Simulation summary

the gas-phase ligand exchange Cu(iPr-amd) + SiCl4 → CuCl + SiCl3N(C(CH3)(NCH(CH3)2))(CH(CH3)2), iPr-amd: N,N'-diisopropylacetamidinate
functional: r2SCAN-D4//ωB97X-D3(BJ)
remark: not checked against measurements
Δ$_r$H(298 K): -44.5 kJ/mol

IrCl₃ + N₂H₄ → Ir(NH₂)₂Cl₃ (gas phase, oxidative addition)
functional: PBE0-D3(BJ)//ωB97X-D3(BJ)
remark: the same calculation in ωB97M-V missed its lab check on transition metals' reaction enthalpies; strong spin-orbit coupling is left out
Δ$_r$H(298 K): -279.8 kJ/mol

reaction Zn(C$_2$H$_5$)$_2$(g) + Si$_2$Cl$_6$(g) → Zn(SiCl$_3$)(C$_2$H$_5$)(g) + SiCl$_3$CH$_2$CH$_3$(g)
functional: PBE0-D3(BJ)//ωB97X-D3(BJ)
remark: not checked against measurements
Δ$_r$H(298 K): -77.6 kJ/mol

gas-phase ligand exchange PtH(MeCp)(CH3)2 + SiH4 → PtH2(MeCp)(CH3) + SiH3CH3
functional: r2SCAN-D4//ωB97X-D3(BJ)
remark: not checked against measurements
Δ$_r$H(298 K): -61.4 kJ/mol

gas-phase insertion reaction of SiF$_2$ with HfF$_4$ giving Hf(SiF$_3$)F$_3$
functional: CCSD(T)//ωB97X-D3(BJ)
remark: the same calculation in ωB97M-V missed its lab check on transition metals' reaction enthalpies; a species has a lower isomer
Δ$_r$H(298 K): -57.8 kJ/mol

reaction of RhCl(PF₃)₂ with SiH₂Cl₂ to form Rh(SiHCl₂)(PF₃)₂ and HCl in the gas phase
functional: PW6B95-D3(BJ)//ωB97X-D3(BJ)
remark: not checked against measurements; an atom bridges the metal and another atom in the product
Δ$_r$H(298 K): -0.7 kJ/mol

Ir(cod)Cp(g) + HCOOH(g) → Ir(HCOO)(cod)(g) + CpH(g), cod: 1,5-cyclooctadiene
functional: PBE0-D3(BJ)//ωB97X-D3(BJ)
remark: the same calculation in ωB97M-V missed its lab check on transition metals' reaction enthalpies
Δ$_r$H(298 K): 93.3 kJ/mol

gas-phase Si(CH$_3$)$_3$(N(CH$_3$)$_2$) + CH$_3$SH ⟶ Si(CH$_3$)$_3$(SCH$_3$) + HN(CH$_3$)$_2$
functional: PBE0-D3(BJ)//ωB97X-D3(BJ)
Δ$_r$H(298 K): -12.9 kJ/mol

protonolysis reaction HfH$_2$Cl$_2$(g) + H$_2$(g) → HfH$_3$Cl(g) + HCl(g)
functional: PBE0-D3(BJ)//ωB97X-D3(BJ)
remark: the same calculation in ωB97M-V missed its lab check on transition metals' reaction enthalpies
Δ$_r$H(298 K): 206.1 kJ/mol

protonolysis reaction TiF$_4$(g) + PH$_3$(g) → Ti(PH$_2$)F$_3$(g) + HF(g)
functional: PBE0-D3(BJ)//ωB97X-D3(BJ)
remark: the same calculation in ωB97M-V missed its lab check on transition metals' reaction enthalpies
Δ$_r$H(298 K): 139.3 kJ/mol

the gas-phase abstraction TiCl4 + GeH3 → TiCl3 + GeH3Cl
functional: PW6B95-D3(BJ)//ωB97X-D3(BJ)
remark: the same calculation in ωB97M-V missed its lab check on transition metals' reaction enthalpies
Δ$_r$H(298 K): -48.0 kJ/mol

gas-phase protolysis Ni(Me-amd)2 + HCOOH → Ni(Me-amd)(HCOO) + HMe-amd, HMe-amd: N,N'-dimethylacetamidine, Me-amd: N,N'-dimethylacetamidinate
functional: ωB97M-V//ωB97X-D3(BJ)
remark: this method missed its lab check on transition metals' reaction enthalpies; spin-contaminated
Δ$_r$H(298 K): -16.1 kJ/mol
Gibbs free energy change for the reaction at 100 °C and 1 bar: -24.8 kJ/mol
Gibbs free energy change for the reaction at 200 °C and 1 bar: -28.3 kJ/mol
Gibbs free energy change for the reaction at 300 °C and 1 bar: -32.1 kJ/mol
Gibbs free energy change for the reaction at 400 °C and 1 bar: -36.1 kJ/mol

the gas-phase ligand exchange MoOF4 + SiCl4 → MoOClF3 + SiCl3F
functional: CCSD(T)//ωB97X-D3(BJ)
remark: not checked against measurements
Δ$_r$H(298 K): -40.1 kJ/mol

gas-phase reaction between Sc(N(CH$_3$)$_2$)3 and Al(CH$_3$)$_3$ that forms Sc(N(CH$_3$)$_2$)2(CH$_3$) and Al(N(CH$_3$)$_2$)(CH$_3$)$_2$
functional: PBE0-D3(BJ)//ωB97X-D3(BJ)
remark: not checked against measurements
Δ$_r$H(298 K): 17.4 kJ/mol

IrCl(CO)$_3$ + SiH$_2$Cl$_2$ → Ir(SiH$_2$Cl)Cl$_2$(CO)$_3$ (gas phase, oxidative addition)
functional: ωB97M-V//ωB97X-D3(BJ)
remark: this method missed its lab check on transition metals' reaction enthalpies
Δ$_r$H(298 K): 10.9 kJ/mol
Gibbs free energy change for the reaction at 100 °C and 1 bar: 74.1 kJ/mol
Gibbs free energy change for the reaction at 200 °C and 1 bar: 91.6 kJ/mol
Gibbs free energy change for the reaction at 300 °C and 1 bar: 108.8 kJ/mol
Gibbs free energy change for the reaction at 400 °C and 1 bar: 125.9 kJ/mol

the gas-phase ligand exchange Hf(CH3O)4 + AlCl3 → Hf(CH3O)3Cl + Al(CH3O)Cl2
functional: ωB97M-V//ωB97X-D3(BJ)
remark: not checked against measurements
Δ$_r$H(298 K): -22.4 kJ/mol
Gibbs free energy change for the reaction at 100 °C and 1 bar: -28.6 kJ/mol
Gibbs free energy change for the reaction at 200 °C and 1 bar: -30.7 kJ/mol
Gibbs free energy change for the reaction at 300 °C and 1 bar: -33.0 kJ/mol
Gibbs free energy change for the reaction at 400 °C and 1 bar: -35.3 kJ/mol